Simulation summary

ωB97M-V//ωB97X-D3(BJ) run on the gas-phase ion-pair formation e⁻ + RuH2(CO)4 → RuH(CO)4⁺ + H⁻ + e⁻ (remark: not checked against measurements) finished: Eth (thermochemical, 0 K) = 9.13 eV
PBEsol ΔSCF on r2SCAN+rVV10 geometries run on (101)-oriented α-cristobalite SiO2 with surface concentrations of 2.4 × 10¹⁴ OSi(CH3)3/cm² and 2.4 × 10¹⁴ OH/cm², C atom (in C4F6; bonded to F and 2 C, and to Si of the surface) of reacted hexafluorobutadiene (turned into C5H3F6 (with CH3 from the slab, on Si)), 0.61 nm⁻² coverage (remark: not checked against measurements; one of several forms of this termination; other products may be lower) finished: core-level C 1s binding-energy shift (relative to C bonded to 2 C and F in gaseous C4F6) = -2.11 eV
ωB97M-V//ωB97X-D3(BJ) run on gas-phase dissociation GaMe2(NiPr2)⁻ → GaMe(NiPr2) + CH3⁻ (remark: not checked against measurements; the ion is at best metastable) finished: dissociation energy at 0 K = 3.01 eV
HISS run on Cl occupying the oxygen site in a-Ga2O3, site mean (remark: a learned potential made the glass; not checked against measurements) finished: O-vacancy filling reaction energy vs. ½Cl2 (q_empty = 0, q_filled = +1, EF at CBM, favorable below zero) = -0.17 eV, O-vacancy filling reaction energy vs. ½Cl2 (q_empty = +2, q_filled = +1, EF at CBM, favorable below zero) = -2.81 eV
HSE06-D3(BJ)//r2SCAN+rVV10 run on Cu2O(100) surface bearing 5.6 bridging OH groups per nm², representing the native oxide of copper, reaction Ru(tmm)(CO)3 → Ru(tmm)(CO)2* + CO (Ru(tmm)(CO)3 = tricarbonyl(trimethylenemethane)ruthenium) at a full inhibitor layer of aniline (bound by aniline + OH* → C6H6N* + H2O; 4.2 per nm²), less one molecule per cell,, surface cell area 1.43 nm² (remark: not checked against measurements; from a constrained structure, not a true saddle) finished: TS energy relative to separated reactants = 1.70 eV, ETS − EIS, with the adsorbed state as initial state (IS) = 2.38 eV, change in transition-state energy due to the inhibitor (inhibited − uninhibited, most favorable site on each) = 0.68 eV
HSE06 on r2SCAN geometries run on amorphous InGaZnO4 of low density (4.75 g/cm³), O atom (bonded to 3 In; 3.01 Å from the defect) at an O vacancy (charge 0; the missing O was bonded to 2 In and 1 Ga; nearest metals In at 1.5 Å, Ga at 1.9 Å, Zn at 3.0 Å, In at 3.1 Å and Ga at 3.4 Å) (remark: such values missed their lab check; a learned potential made the glass; includes a lasting rearrangement of the glass) finished: ¹⁷O QCC (C_Q) = 4.73 MHz
ωB97M-V without VV10//ωB97X-D3(BJ) run on gaseous Li(OAc), name: (acetato)lithium finished: electric dipole moment = 3.29 D
PBEsol (partly with r2SCAN force constants) + T-matrix and Boltzmann transport run on cubic boron arsenide [F-43m], interstitial H atom (H_i), charge state -1, free-carrier scattering neglected (remark: the same calculation in r2SCAN missed its lab check on dopants that give free carriers; from a small supercell, whose images affect the defect strongly) finished: kL (300 K, defect conc. 1e17 cm⁻³) = 1240 W/mK, lattice thermal conductivity (LTC) with 1 × 10^18 defects/cm^3 at T = 300 K = 1130 W/mK, κ_lat(300 K) at a defect concentration of 1×10¹⁹ cm⁻³ = 644 W/mK, lattice heat conductivity for 1 × 10²⁰ defects per cubic centimetre at 300 K = 194 W/mK, 300 K lattice thermal conductivity at a defect density of 1E21 cm-3 = 69.2 W/mK
PBEsol on r2SCAN geometries run on added aluminum atom in amorphous SiO2 of low density, mean of per-cell minimum-energy sites (remark: not checked against measurements; the glass is a bond-switching model; charge or spin leaves the guest in some cells) finished: ε(+2/+1) − Ev = 0.82 eV
HSE06 run on 4H-silicon carbide, C-C pair (C_i–C_i), 4H polytype, charge +1, spin 1/2, about Cs symmetry, nucleus: C with 1 C at 1.39 Å and 3 Si at 1.88 to 1.89 Å, 1.39 Å from the atom with the most spin finished: smallest-magnitude principal value of the ¹³C hyperfine tensor = -10.1 MHz, ¹³C hyperfine tensor eigenvalue with the second-largest absolute value = -11.3 MHz, ¹³C hyperfine principal value Azz (largest in magnitude) = 22.6 MHz, core-polarization contribution to the ¹³C isotropic hyperfine coupling constant = -12.1 MHz
rev-vdW-DF2 run on Co(CH3CH(CH3)NCHCHNC(CH3)CH3)(iPr-dad) adsorbed on Al/Co-terminated CoAl(110), iPr-dad: 1,4-diisopropyl-1,4-diazabutadiene (remark: this method missed its lab check; the program warned about an electronic state) finished: formation energy (reference phases: Co(s), CH4(g), NH3(g), H2(g)) = 12.51 eV
ωB97M-V/SMD//B3LYP-D4 run on aqueous SiH3-Cl + H2O reaction (Si-Cl cleavage), associative mechanism, in pure water, 3 extra water molecules treated explicitly (remark: this method missed its lab check; the change with temperature is unreliable) finished: overall free-energy barrier ΔG‡ (80 °C, largest climb from the reactants or any earlier minimum) = 29.8 kJ mol⁻¹, log10 of the pseudo-first-order Eyring rate constant per bond in s⁻¹ at 80 °C in pure water = 8.5, overall free-energy barrier ΔG‡ (160 °C, largest climb from the reactants or any earlier minimum) = 40.8 kJ mol⁻¹, log10 of the pseudo-first-order Eyring rate constant per bond in s⁻¹ at 160 °C in pure water = 8.0
HSE06 + Boltzmann transport with a constant mean free path run on Rb3Au7 [Cmmm], r2SCAN structure, axes a < c < b (remark: not checked against measurements) finished: orbital contribution to the transverse MR ratio (3-axis avg., B·λ = 100 T·nm) = 2.2 %, orbital contribution to the transverse MR ratio (3-axis avg., B·λ = 1000 T·nm) = 60 %, relative resistivity change from orbital motion in a longitudinal magnetic field, averaged over three axes at Bℓ = 100 T nm = 0.87 %, relative resistivity change from orbital motion in a longitudinal magnetic field, averaged over three axes at Bℓ = 1000 T nm = 18 %
PBE0-D3(BJ) run on gas-phase reaction AlMe2Cl → AlMeCl + Me (remark: not checked against measurements) finished: ΔH_diss(298 K) of the bond = 333.0 kJ mol⁻¹, reaction entropy at 298 K and 1 bar = 151 J/(mol K)
r2SCAN + T-matrix and Boltzmann transport run on zinc-blende indium arsenide [F-43m], Ga on the In site (Ga_In), N_defect = 1E+20 cm-3, zero defect charge (remark: this method missed its lab check; the host's gap nearly or wholly closes in this functional) finished: lattice thermal conductivity at 300 K with defect scattering from the mass difference only = 21.9 W/mK, κ_lat at 300 K with the defect modeled as a pure force-constant perturbation = 21.7 W/mK
LAK run on V_O in an Pt(111)/m-HfO2(010)/Pt(111) stack, monoclinic HfO2 region, 9.7 Å away from the last atomic plane of the electrode at interface 2, bonded to 3×Hf, 9.4×10¹³ cm⁻² (remark: one site in one model; includes a false magnetism of the electrode) finished: q at EF of the electrode = 2 e, number of electrons transferred from the defect to the electrode (Bader) = 0.85
LAK on r2SCAN geometries run on amorphous In-Zn mixed oxide with a molar In-to-Zn ratio of 1:5, O atom (bonded to 1 In and 3 Zn; 3.99 Å from the defect) at interstitial H (charge -1; as a hydroxyl; nearest metals Zn at 2.4 Å, Zn at 2.5 Å, Zn at 2.5 Å, Zn at 2.6 Å and Zn at 2.7 Å) (remark: such values missed their lab check; a learned potential made the glass; metals trap two of the electrons, and in HSE06 such forms are almost never as stable as charge +1; includes a lasting rearrangement of the glass) finished: ¹⁷O QCC (C_Q) = 1.90 MHz
LAK on r2SCAN geometries run on a-InGaZnO (In:Ga:Zn = 1:1:2), O atom (bonded to 2 In, 1 Ga and 1 Zn at 1.95 to 2.26 Å), undefected host, quenched structure no. 6 (remark: such values missed their lab check; a learned potential made the glass) finished: ¹⁷O QCC (C_Q) = -2.48 MHz
harmonic transition-state theory on optB88-vdW//rev-vdW-DF2 run on the reaction Si3H8* + I* → SiH3SiH2SiH2* + HI* on Si-terminated ZrSi2(021) (axes c < a < b) (remark: the same calculation in rev-vdW-DF2 missed its lab check on barriers; the barrier may be too low, as DFT didn't follow the whole path) finished: log10 of the reverse rate coefficient in s⁻¹ per surface site at 300 °C, for unit coverages of the reacting species = 5.0
HSE06 at r2SCAN's lattice run on wurtzite zinc oxide, Na-H pair (Na_Zn–H_i), charge 0, Cs symmetry, local vibrational mode: the 3rd highest of 4, a bend or wag of H across its bond to O finished: harmonic vibrational frequency = 848 cm⁻¹
r²SCAN run on monoclinic HfO2 [P21/c], Pb on Hf's site, net spin 1 μB at charge -1 and 0 μB at charge -2 (remark: one charge is never the lowest (negative U); the host also self-traps holes; such energies were too low in their lab check) finished: vertical emission energy for radiative capture of a hole by the defect in charge state -2 = 1.46 eV, vertical photoionization energy for hole emission from charge state -1 = 3.33 eV
r²SCAN run on polar o-ZrO2 with 6.25% of the cations replaced by Cd and 3.12% of the O sites left vacant as compensation, mechanically free, single SQS configuration Zr30Cd2O62, uniform polarization flip, spacer layers turn polar and polar layers turn into spacers (remark: the same calculation in r2SCAN+rVV10 missed its lab check; real films switch at far lower fields) finished: intrinsic Ec from the steepest slope of the path (forward) = 8.1 MV/cm, intrinsic switching field from the maximum slope of the energy path, backward = 3.1 MV/cm
r2SCAN+rVV10 run on clean (100) surface of TiN, tetrakis(dimethylamido)hafnium adsorbed on a full inhibitor layer of bis(dimethylamino)dimethylsilane (bound by SiMe2(NMe2)2 → SiC4H12N* + C2H6N*; 1.1 per nm²), surface cell area 1.78 nm² (remark: not checked against measurements) finished: energy change on adsorption of the intact molecule (negative if bound) = -0.86 eV
r²SCAN run on B-for-Si substitution at the (113) twin interface in TiSi2 with the C54 structure, boundary solute density of one atom per 0.72 nm², a, b and c assigned from shortest to longest axis (remark: not checked against measurements; the solute relaxes over 1 Å off that site) finished: E_seg at the most stable segregation site, relative to a substitutional site in bulk TiSi2 (negative if bound) = -1.74 eV
r2SCAN+rVV10 run on trigonal tellurium, substitutional Si (Si_Te) finished: silicon Bader net charge at a total defect charge of 0 = 0.42 e, silicon Bader net charge at a total defect charge of -2 = 0.38 e
RPBE//rev-vdW-DF2 run on splitting of surface-bound MoO(NH)(OH) into surface-bound MoO(OH)N and one hydrogen adatom on the (001) face of beta-Mo2N terminated by molybdenum and nitrogen finished: activation energy from the adsorbed reactant = 0.91 eV
optB88-vdW//rev-vdW-DF2 run on adsorbed layer of Br atoms on Si-terminated Mo5Si3(110), supercell area of 1.01 nm² (remark: not checked against measurements; the surface itself rearranges) finished: mean formation energy per adsorbate at 9.9 per nm², against Br2(g) = -1.28 eV
r²SCAN run on RuAl (CsCl prototype) with Al replaced by Zn at the Σ5 [001](310) STGB, solute coverage 1.18 atoms/nm² finished: closest Zn-Al approach = 2.53 Å, closest Zn-Ru approach = 2.54 Å, Bader charge qB of the Zn impurity = 0.11 e, segregation-induced normal expansion of the grain boundary, relative to the undecorated boundary = 0.00 Å
r2SCAN+rVV10 run on a 2-atom Ir cluster on bare MgO(100), lowest form found, unreacted with the surface (remark: this method missed its lab check) finished: binding energy per atom relative to isolated adatoms (positive = bound) = 1.24 eV, E_detach (one atom to an isolated adatom) = 2.49 eV, E/atom above the bulk metal = 4.25 eV, per-atom atomisation energy of the adsorbed cluster into gas-phase atoms, leaving the clean slab = 3.33 eV
r2SCAN with semicore states run on a-InGaZnO (In:Ga:Zn = 1:3:6), Zn atom (bonded to 5 O at 1.94 to 2.20 Å), undefected host, quenched structure no. 2 (remark: such values missed their lab check; a learned potential made the glass; the sign means little, as η is near 1) finished: electric quadrupole interaction constant C_Q(⁶⁷Zn) = -9.6 MHz
r2SCAN+rVV10//rev-vdW-DF2 run on *RuO4 → *RuO3 + *O on NH*-precovered Ru(0001), 7.9 NH* nm⁻², supercell area of 1.02 nm² (remark: the same calculation in rev-vdW-DF2 missed its lab check on clean surfaces' barriers; the layer rearranges into a higher form than its reference, and a lower one may exist) finished: apparent activation barrier, referenced to the gas-phase reactant = -4.24 eV
optB88-vdW//rev-vdW-DF2 run on loss of one H atom from adsorbed ScHCl2 to the Al/Sc-terminated Al3Sc(111) surface, leaving ScCl2* and H* (remark: the same calculation in rev-vdW-DF2 missed its lab check) finished: activation energy from the adsorbed reactant = 0.21 eV